First-principles data

[LAK ΔSCF on r²SCAN geometries] a-InGaZnO4 at a low density of 4.75 g/cm³, Ga atom (neighbours O at 1.83, 1.86, 1.86 and 1.93 Å; nearest metal In at 2.99 Å), pristine, quenched model 3 (remark: not checked against measurements; a learned potential made the glass): Ga 2p core-level shift (CLS) from the mean Ga binding energy in the pristine film = -0.03 eV